First-principles data

HSE06 hybrid DFT run on V_O in a stack of (010) m-ZrO2 between (001) TiN electrodes, 3-fold Zr-coordinated site in m-ZrO2, 4.3 Å from the electrode's outermost plane at interface 2, 9.2×10¹³ cm⁻² (remark: one site in one model) finished: number of electrons donated to the metal gate by the defect, Bader partitioning = 0.05, smallest Zr-Zr separation across the vacancy = 3.23 Å
GGA-PBEsol run on substitutional N at the O site in an amorphous Al2O3 stack between TiN(001) electrodes, 2.1 Å from the outermost atomic plane of the electrode at interface 1, coordinated by 3 Al and 1 Ti, 8.6×10¹³ cm⁻² (remark: one site in one model) finished: number of electrons donated to the metal gate by the defect, Bader partitioning = -0.51, Bader charge on N = -2.19 e
HSE06 hybrid DFT run on interstitial N in a stack of monoclinic HfO2(001) between TiN(111) electrodes, 1.4 Å from the electrode's outer plane at interface 1, 6.3×10¹³ per cm² (remark: one site in one model) finished: number of electrons donated to the metal gate by the defect, Bader partitioning = -0.78, Bader charge on N = -1.88 e
r2SCAN meta-GGA run on O vacancy in amorphous Al2O3 stack with W(110) electrodes, interface #2, 8.4 Å from the electrode's outermost atomic layer, in amorphous Al2O3, CN = 3 (Al), 8.8×10¹³/cm² (remark: one site in one model; another charge is nearly as low; unstable Bader basins) finished: number of electrons donated to the metal gate by the defect, Bader partitioning = -0.03